At the HSE06 with spin-orbit coupling where it matters, at 300 K level, tetragonal PbI2 (space group I41/amd) shows a hole density-of-states effective mass (HSE06) of 1.11 m₀.
According to HSE06 with spin-orbit coupling where it matters, at 300 K, rhombohedral MgSrSbF (space group R-3m) has a hole density-of-states effective mass (HSE06) of 0.87 m₀.